bixbyite In2O3 [Ia-3, #206], vanadium-for-In substitution, charge +2, on the In site with 6 O at 2.13 to 2.23 Å, atom: In with 6 O at 2.10 to 2.33 Å, 3.8 Å from the defect
functional: PBEsol ΔSCF on r2SCAN geometries
remark: such values missed their lab check, which had only other elements
ΔE_B(In 3d) relative to the same site in the perfect lattice: 0.73 eV
In 3d core-level shift with respect to the site-averaged pristine bulk value: 0.75 eV

a-InGaZnO4 obtained at a quenching rate of 3 K ps⁻¹, metal with a share of the trapped electrons at interstitial H (charge -1; with two electrons trapped on metals)
functional: HSE06 ΔSCF on r2SCAN geometries
remark: not checked against measurements; a learned potential made the glass; without the cell's charged background, about 0.2 eV higher per unit of positive charge; some sites may ionize in a larger cell; some sites aren't minima in HSE06; most sites include a lasting rearrangement of the glass; most sites are probably less stable than at charge +1
ΔE_B(In 3d) relative to the In average in the defect-free film (mean of 28 sites where the atom is In): -0.54 eV
min. ΔBE(In 3d) (28 In sites, vs. mean In BE of the defect-free film): -1.46 eV
In 3d core-level binding energy shift relative to the In average in the defect-free film (maximum over 28 sites where the atom is In): -0.08 eV
average In 3d chemical shift for indium bonded to 3 O (6 sites, relative to the mean indium binding energy in the defect-free film): -0.56 eV
average In 3d chemical shift for indium bonded to 4 O (16 sites, relative to the mean indium binding energy in the defect-free film): -0.49 eV
average In 3d chemical shift for indium bonded to 5 O (6 sites, relative to the mean indium binding energy in the defect-free film): -0.68 eV